wurtzite CdSe (space group P63mc), Re-for-Cd substitution (Re_Cd) / r2SCAN+rVV10 / shortest Re–Se bond length, q = +3 2.37 Å / rhenium displacement from the lattice site in the +3 charge state 0.02 Å / shortest Re–Se bond length, q = +1 2.42 Å / rhenium displacement from the lattice site in the +1 charge state 0.04 Å / shortest Re–Se bond length, q = 0 2.56 Å / rhenium displacement from the lattice site in the 0 charge state 0.03 Å
antimonselite (Sb2Se3), Re-for-Sb substitution (Re_Sb), Wyckoff position 4c, coordinated by 5 Se at an average distance of 2.84 Å / r2SCAN+rVV10 (remark: this charge state isn't settled) / shortest Re–Se bond length, q = +4 2.26 Å / rhenium displacement from the lattice site in the +4 charge state 0.74 Å / shortest Re–Se bond length, q = +3 2.26 Å / rhenium displacement from the lattice site in the +3 charge state 0.80 Å / shortest Re–Se bond length, q = +1 2.37 Å / rhenium displacement from the lattice site in the +1 charge state 0.43 Å
MgZn3Se4 (space group P-43m), Re-for-Zn substitution (Re_Zn), ordered alloy / r²SCAN / shortest Re–Se bond length, q = +3 2.37 Å / rhenium displacement from the lattice site in the +3 charge state 0.02 Å / shortest Re–Se bond length, q = +2 2.40 Å / rhenium displacement from the lattice site in the +2 charge state 0.02 Å / shortest Re–Se bond length, q = 0 2.45 Å / rhenium displacement from the lattice site in the 0 charge state 0.11 Å